* low-cristobalite SiO2 (101) facet terminated by single silanols at 4.9/nm², C atom (in C4H10Al; bonded to 2 H, C and Al; C-C 1.54 Å, C-Al 1.97 Å) of the adsorbed product of the step O-H* + AlEt3 → O-AlEt2* + C2H6, adsorbed at an areal density of 0.61/nm²: HSE06 ΔSCF on r2SCAN+rVV10 geometries (remark: not checked against measurements; the product may have lower forms) ΔBE(C 1s) vs. C bonded to 2 H, C and Al in AlEt3(g) -0.38 eV